Computed values

Crystal, Symmetry, Theory, Atomic volume [Å^3/atom]
tetragonal As₂Hf₃Si₃Te, P4/nmm, r²SCAN, 19.4
rhombohedral La₁₅O₂₄Tl, R-3, r²SCAN, 18.2